With r2SCAN meta-GGA, we obtain for Zr5Ge3 [#193] (3 GPa) a volume of 19 Å³/atom.

Calculations on Pb2CdSn2S5 [#166] (under biaxial strain of +1% in the (0001) plane) with PET-OMat-S (machine-learned potential) yield a volume of 25 Å³/atom.